Calculations on a (101)-oriented film of Nb-Co compound Nb2Co (ca. 10 Å thick, outermost cobalt exchanged for nickel) with SG4 yield a work function of 4.02 eV.

Calculations on the (100) facet of Ba-Mg-Cu compound BaMgCu in P4/nmm (10.8 Å slab) with DFT-PBEsol yield a work function of 2.95 eV.

Calculations on the (001) facet of rhodium indium selenide Rh4InSe8 in F-43m (15.8 Å slab) with r²SCAN+D3(BJ)-ATM yield a work function of 5.40 eV.

With DFT-PBEsol, we obtain for a (110)-oriented film of Ti-Nb compound TiNb (ca. 10 Å thick, outermost niobium exchanged for gallium) a work function of 4.10 eV.

With rev-vdW-DF2, we obtain for a sheet of Au2SbF8 in C2/m (1 layer) a work function of 8.20 eV.

Calculations on the (110) facet of palladium telluride Pd3Te2 in Cmcm (11.1 Å slab) with DFT (LDA) yield a work function of 4.89 eV.

With DFT-PBEsol, we obtain for the (001) facet of indium tin telluride In4SnTe5 in I4/mmm (15.5 Å slab) a work function of 4.44 eV.

Calculations on the (001) facet of Ag-Zn compound AgZn4 in C2/m (11.0 Å slab) with r²SCAN+SOC yield a work function of 4.16 eV.

With r²SCAN+rVV10, we obtain for the (10-10) facet of magnesium yttrium nickel silicide MgYNi2Si2 in P-3m1 (10.5 Å slab) a work function of 4.77 eV.

With DFT-r2SCAN, we obtain for a (001)-oriented film of La-Pt-Cu compound La3Pt2Cu4 (t_film ≈ 8 Å, surface ∥ parent {10-11}_hex, Ag replacing the outermost Cu) a work function of 3.45 eV.

Calculations on the (110) surface of TaTcIrAl in F-43m (8.7 Å film) with HSE12s yield a work function of 4.65 eV.

Calculations on the (100) surface of ZrPd6Au2 in C2/m (8.4 Å film) with BLYP yield a work function of 4.34 eV.

With r²SCAN+D3(BJ)-ATM, we obtain for the (001) facet of Ag-Al compound Ag6Al in C2/m (6.3 Å slab) a work function of 4.09 eV.

Calculations on a Co3PdSiGe3(010) slab in Cm (7.1 Å slab) with DFT-HSE06 yield a work function of 4.77 eV.

With DFT-PBEsol, we obtain for the (101) facet of Ca-Y-Pt compound CaY4Pt5 in P4/mmm (13.5 Å slab) a work function of 3.72 eV.

With DFT-r2SCAN, we obtain for the (11-20) facet of hafnium titanium vanadium nitride HfTiV2N4 in R3m (6.0 Å slab) a work function of 3.34 eV.

With DFT-HSE06, we obtain for the (110) facet of Ti-Rh compound TiRh8 in I4/mmm (11.4 Å slab) a work function of 4.74 eV.

Calculations on a (10-10) film of Be2Re (about 11 Å thick, with Hf for the outermost Be) with DFT-HSE06 yield a work function of 3.67 eV.

Calculations on the (100) surface of YRhNiB2C in I-4m2 (5.4 Å film) with DFT-HSE06 yield a work function of 3.96 eV.

Calculations on the (110) facet of Hf-Nb-Mn compound HfNbMn2 in Fm-3m (6.5 Å slab) with HISS (remark: doubtful) yield a work function of 4.34 eV.

With vdW-DF3-opt1, we obtain for the (110) surface of RuPt in P4/mmm (7.6 Å film) a work function of 5.63 eV.

Calculations on a (100)-oriented film of titanium tungsten boride Ti2WB2 (roughly 9 angstroms thick, using the ordered phase's crystallographic axes) with DFT-r2SCAN yield a work function of 3.89 eV.

With r²SCAN+SOC, we obtain for an Y5CS5(100) slab in C2/m (11.5 Å slab) a work function of 3.24 eV.

Calculations on the (001) facet of Sc-Ni-Cu compound Sc2NiCu6 in C2/m (11.2 Å slab) with DFT-PBEsol yield a work function of 3.55 eV.

Calculations on the (001) facet of V-Mo compound VMo2 in C2/m (4.4 Å slab) with DFT-r2SCAN yield a work function of 4.54 eV.

Calculations on the (100) facet of Y-Pt-Ag compound YPtAg2 in I4/mmm (8.0 Å slab) with WC yield a work function of 3.89 eV.

With DFT-HSE06, we obtain for the (110) facet of scandium zirconium nitride ScZr4N5 in I4/m (20.3 Å slab) a work function of 2.09 eV.

Calculations on the (110) facet of Fe-Ni-Al compound Fe4NiAl5 in P4/mmm (6.1 Å slab) with DFT-PBEsol yield a work function of 4.84 eV.

Calculations on the (0001) facet of Mg-Cu-Zn compound Mg4Cu2Zn in R-3m (7.0 Å slab) with DFT (LDA) yield a work function of 3.57 eV.

Calculations on a (0001)-oriented film of dihafnium selenide (ca. 12 Å thick, outermost hafnium exchanged for zirconium) with DFT-HSE06 yield a work function of 4.24 eV.

Calculations on the (001) facet of Ca-Ir-Ga-Al compound CaIrGaAl in C2/m (7.1 Å slab) with DFT-PBEsol yield a work function of 4.00 eV.

Calculations on a (11-20)-oriented film of titanium sesquioxide (ca. 8 Å thick, outermost oxygen exchanged for selenium) with DFT-PBEsol yield a work function of 4.70 eV.